[r²SCAN] amorphous In-Ga-Zn oxide (In:Ga:Zn = 1:3:6), Ga atom (bonded to 4 O; 2.80 Å from the defect) at interstitial H (charge -1; as a hydroxyl; nearest metals Zn at 2.4 Å, Ga at 2.4 Å, Ga at 2.6 Å, Ga at 2.8 Å and Zn at 3.1 Å) (remark: not checked against measurements; a learned potential made the glass; metals trap two of the electrons, and in HSE06 such forms are almost never as stable as charge +1; without the cell's charged background, about 0.2 eV higher per unit of positive charge; with the core hole its sign may differ): initial-state ΔBE(Ga 1s) vs. the Ga mean in the defect-free film = 0.14 eV, initial-state Ga 1s core-level binding energy shift relative to the same atom in the defect-free structure = -0.02 eV
[r²SCAN] indium gallium oxide (amorphous, 2 In per 1 Ga), Ga atom (bonded to 4 O; to 5 O without the defect; 3.24 Å from the defect) at an O vacancy holding one H (charge -1; as H on metal; the missing O was bonded to 2 In and 2 Ga; nearest metals In at 1.9 Å, Ga at 2.1 Å, In at 2.2 Å, Ga at 2.3 Å and Ga at 3.4 Å) (remark: not checked against measurements; a learned potential made the glass; it may ionize in a larger cell; metals trap two of the electrons, and in HSE06 such forms are almost never as stable as charge +1; includes a lasting rearrangement of the glass; without the cell's charged background, about 0.2 eV higher per unit of positive charge; with the core hole its sign may differ): initial-state ΔBE(Ga 1s) vs. the Ga mean in the defect-free film = 0.00 eV, initial-state Ga 1s core-level binding energy shift relative to the same atom in the defect-free structure = -0.48 eV
[r²SCAN] Ga2O3 (amorphous), Ga atom (bonded to 5 O; to 4 O without the defect; 3.72 Å from the defect) at an O vacancy holding one H (charge +1; as H on metal; the missing O was bonded to 3 Ga; nearest metals Ga at 1.7 Å, Ga at 2.1 Å, Ga at 2.3 Å, Ga at 3.3 Å and Ga at 3.3 Å) (remark: not checked against measurements; a learned potential made the glass; without the cell's charged background, about 0.2 eV higher per unit of positive charge; with the core hole its sign may differ): initial-state ΔBE(Ga 1s) vs. the Ga mean in the defect-free film = 0.14 eV, initial-state Ga 1s core-level binding energy shift relative to the same atom in the defect-free structure = -0.01 eV
[r²SCAN] a-In–Ga–Zn–O with cation ratio In:Ga:Zn = 1:2:1, Ga atom (bonded to 3 O; to 4 O without the defect; 2.36 Å from the defect) at an O vacancy holding one H (charge +1; as H on metal; the missing O was bonded to 1 In and 2 Ga; nearest metals Ga at 1.9 Å, In at 2.1 Å, Ga at 2.4 Å, Zn at 2.8 Å and In at 3.6 Å) (remark: not checked against measurements; a learned potential made the glass; without the cell's charged background, about 0.2 eV higher per unit of positive charge; with the core hole its sign may differ): initial-state ΔBE(Ga 1s) vs. the Ga mean in the defect-free film = 0.97 eV, initial-state Ga 1s core-level binding energy shift relative to the same atom in the defect-free structure = 0.87 eV
[r²SCAN] amorphous Ga-Zn oxide (Ga:Zn = 1:1), Ga atom (neighbours O at 1.83, 1.84, 1.88 and 1.95 Å; nearest metal Zn at 3.08 Å; 2.71 Å from the defect) at an O vacancy (charge +2; the missing O was bonded to 2 Ga and 1 Zn; nearest metals Ga at 1.9 Å, Zn at 2.0 Å, Ga at 2.7 Å, Ga at 3.3 Å and Zn at 3.4 Å) (remark: not checked against measurements; a learned potential made the glass; without the cell's charged background, about 0.2 eV higher per unit of positive charge; with the core hole its sign may differ): initial-state ΔBE(Ga 1s) vs. the Ga mean in the defect-free film = 0.70 eV, initial-state Ga 1s core-level binding energy shift relative to the same atom in the defect-free structure = 0.99 eV
[r²SCAN] a-In–Ga–Zn–O with cation ratio In:Ga:Zn = 1:4:1, Ga atom (bonded to 5 O; 3.97 Å from the defect) at an O vacancy holding two H (charge +2; as one H on metal and a hydroxyl; the missing O was bonded to 2 Ga and 1 Zn; nearest metals Ga at 1.8 Å, Ga at 1.9 Å, Zn at 2.6 Å, Ga at 2.9 Å and Ga at 3.7 Å) (remark: not checked against measurements; a learned potential made the glass; without the cell's charged background, about 0.2 eV higher per unit of positive charge; with the core hole its sign may differ): initial-state ΔBE(Ga 1s) vs. the Ga mean in the defect-free film = -0.16 eV, initial-state Ga 1s core-level binding energy shift relative to the same atom in the defect-free structure = 0.05 eV
[r²SCAN] amorphous Ga-Zn oxide (Ga:Zn = 2:1), Ga atom (with a share of the trapped electrons; neighbours O at 1.89, 1.91 and 1.92 Å; nearest metal Ga at 2.55 Å; 1.58 Å from the defect) at an O vacancy holding one H (charge -1; as H on metal; the missing O was bonded to 3 Ga; nearest metals Ga at 1.6 Å, Ga at 1.7 Å, Ga at 2.2 Å, Zn at 3.3 Å and Ga at 3.5 Å) (remark: not checked against measurements; a learned potential made the glass; metals trap two of the electrons; without the cell's charged background, about 0.2 eV higher per unit of positive charge; with the core hole its sign may differ): initial-state ΔBE(Ga 1s) vs. the Ga mean in the defect-free film = 0.02 eV, initial-state Ga 1s core-level binding energy shift relative to the same atom in the defect-free structure = -0.25 eV
[r²SCAN] InGaZnO4 (amorphous), Ga atom (bonded to 4 O; to 5 O without the defect; 3.23 Å from the defect) at an O vacancy with one H 2.2 Å away (charge -1; as H on metal; the missing O was bonded to 1 Ga and 2 Zn; the metals nearest to the vacant site are Zn at 1.6 Å, Ga at 1.7 Å, Zn at 1.7 Å, Zn at 2.7 Å and Zn at 3.3 Å) (remark: not checked against measurements; a learned potential made the glass; it may ionize in a larger cell; metals trap two of the electrons, and in HSE06 such forms are almost never as stable as charge +1; without the cell's charged background, about 0.2 eV higher per unit of positive charge; with the core hole its sign may differ): initial-state ΔBE(Ga 1s) vs. the Ga mean in the defect-free film = -0.18 eV, initial-state Ga 1s core-level binding energy shift relative to the same atom in the defect-free structure = 0.26 eV
[r²SCAN] indium gallium oxide (amorphous, 1 In per 2 Ga), Ga atom (bonded to 4 O; 3.36 Å from the defect) at interstitial H (charge -1; as H on metal; nearest metals Ga at 1.5 Å, Ga at 2.5 Å, Ga at 3.0 Å, Ga at 3.1 Å and Ga at 3.3 Å) (remark: not checked against measurements; a learned potential made the glass; usually not the lowest form at this charge; without the cell's charged background, about 0.2 eV higher per unit of positive charge; with the core hole its sign may differ): initial-state ΔBE(Ga 1s) vs. the Ga mean in the defect-free film = 0.19 eV, initial-state Ga 1s core-level binding energy shift relative to the same atom in the defect-free structure = 0.05 eV
[r²SCAN] gallium zinc oxide (amorphous, 5 Ga per 1 Zn), Ga atom (bonded to 4 O; 3.30 Å from the defect) at an O vacancy holding one H (charge +1; as H on metal; the missing O was bonded to 2 Ga and 1 Zn; nearest metals Ga at 1.7 Å, Zn at 2.0 Å, Ga at 2.5 Å, Ga at 2.8 Å and Ga at 3.2 Å) (remark: not checked against measurements; a learned potential made the glass; without the cell's charged background, about 0.2 eV higher per unit of positive charge; with the core hole its sign may differ): initial-state ΔBE(Ga 1s) vs. the Ga mean in the defect-free film = -0.17 eV, initial-state Ga 1s core-level binding energy shift relative to the same atom in the defect-free structure = -0.15 eV
[r²SCAN] gallium zinc oxide (amorphous, 1 Ga per 2 Zn), Ga atom (bonded to 4 O; 3.01 Å from the defect) at interstitial H (charge +1; as a hydroxyl; nearest metals Ga at 2.5 Å, Zn at 2.5 Å, Zn at 2.8 Å, Ga at 3.0 Å and Zn at 3.3 Å) (remark: not checked against measurements; a learned potential made the glass; includes a lasting rearrangement of the glass; without the cell's charged background, about 0.2 eV higher per unit of positive charge; with the core hole its sign may differ): initial-state ΔBE(Ga 1s) vs. the Ga mean in the defect-free film = 0.14 eV, initial-state Ga 1s core-level binding energy shift relative to the same atom in the defect-free structure = 0.17 eV
[r²SCAN] indium gallium oxide (amorphous, 1 In per 5 Ga), Ga atom (bonded to 4 O; 3.98 Å from the defect) at an O vacancy holding one H (charge -1; as H on metal; the missing O was bonded to 1 In and 2 Ga; nearest metals Ga at 1.6 Å, In at 1.7 Å, Ga at 2.2 Å, Ga at 3.3 Å and In at 3.4 Å) (remark: not checked against measurements; a learned potential made the glass; metals trap two of the electrons, and in HSE06 such forms are almost never as stable as charge +1; includes a lasting rearrangement of the glass; without the cell's charged background, about 0.2 eV higher per unit of positive charge; with the core hole its sign may differ): initial-state ΔBE(Ga 1s) vs. the Ga mean in the defect-free film = -0.10 eV, initial-state Ga 1s core-level binding energy shift relative to the same atom in the defect-free structure = 0.12 eV